Calculated properties

Formula  Symmetry  Functional  Remark  Energy relative to the composition-weighted average of Sc3YN4 and In3YN4 in their P21/m forms [meV/atom]
Y2In5ScN8  Pm, #6  DFT-LDA  doubtful: it includes the strain energy of another functional's geometry  18.36
Y2In3Sc3N8  Pm, #6  optB88-vdW  doubtful: it includes the strain energy of another functional's geometry  41.34